Computed values

Formula; Space group; Method; Remark; Mixing enthalpy with respect to Pmn21 Ag₂CdSiS₄ and Pmn21 Ag₂CdSiSe₄ [meV per atom]
Ag2CdSiSe2S2; Pc; LAK; doubtful: it includes the strain energy of another functional's geometry; 1.404